First-principles data

PET-MAD-S 1.6+D3(BJ) (machine-learned potential) predicts that antifluorite CMg₂ has an average volume per atom of 13.1 Å^3/atom.
LAK gives Bi2MnFeO6 (R3) (+3% biaxial strain in the (0001) plane) a density of states within about 0.2 eV of the Fermi energy of 0.376 states/eV per atom, a spin polarisation near the Fermi level of -24.90 % and a max. atomic spin moment ms of 3.735 Bohr magnetons.
DFT-PBE predicts that WMo (Cmme) (+1.5% biaxial strain in the (001) plane, other dimensions held) has a density of states within about 0.2 eV of the Fermi energy of 0.552 states/eV per atom, an average Fermi velocity of 7.269 10⁵ m/s, a total energy per atom referenced to zero strain of 14.39 meV atom⁻¹ and an average in-plane normal stress (+ tensile, − compressive) of 9.083 GPa.
DFT (r2SCAN) predicts that Cl₃CsTl (No. 225) (-1% strain applied along the [111] axis) has a directional harmonic mean hole mass ⟨1/mh*⟩⁻¹ of 0.613 m_e, a total energy per atom referenced to zero strain of 0.111 meV atom⁻¹ and a uniaxial stress (tension positive) of -0.103 GPa.